{"formula": "calcium zirconium arsenide CaZrAs2", "sg": "I41/amd, no. 141", "case": "spin-orbit: if heavy", "xc": "r2SCAN", "electron-phonon-coupling-weighted log-average phonon energy [meV]": 14.6, "r2SCAN λ⟨ω²⟩ with spin-orbit correction where applied [meV²]": 65}
{"formula": "HfZrN2", "sg": "R-3m", "xc": "PBEsol", "electron-phonon-coupling-weighted log-average phonon energy [meV]": 29.4, "clean-limit London penetration depth [nm]": 31, "clean-limit coherence length [nm]": 113, "Fermi-surface variation of the superconducting energy gap Δ [%]": 42, "λ⟨ω²⟩ [meV²]": 1094}
{"formula": "vanadium molybdenum silicide V3Mo3Si2", "sg": "R32, no. 155", "xc": "PBEsol", "electron-phonon-coupling-weighted log-average phonon energy [meV]": 29.1, "clean-limit London penetration depth [nm]": 74, "clean-limit coherence length [nm]": 2614, "λ⟨ω²⟩ [meV²]": 327}
{"formula": "barium zinc germanide Ba2Zn6Ge3", "sg": "P-62m, no. 189", "xc": "PBEsol", "electron-phonon-coupling-weighted log-average phonon energy [meV]": 10.2, "clean-limit London penetration depth [nm]": 88, "clean-limit coherence length [nm]": 470, "λ⟨ω²⟩ [meV²]": 80}